At the r2SCAN on HSE06 geometries level, Zr incorporated on the Al sublattice in wurtzite aluminium nitride [P6$_{3}$mc, hexagonal] (charge -1, spin 1, about C3v symmetry, nucleus: N with 3 Al at 1.83 to 1.86 Å and 1 Zr at 2.14 Å, 2.14 Å from the atom with the most spin, mean of 3 alike) (remark: in a test radical the isotropic part was over 25% off the all-electron value) shows a ¹⁴N Fermi contact hyperfine constant of 1.04 MHz and an axial part b of the ¹⁴N hyperfine interaction (A∥ = a$_{iso}$ + 2b) of 0.97 MHz.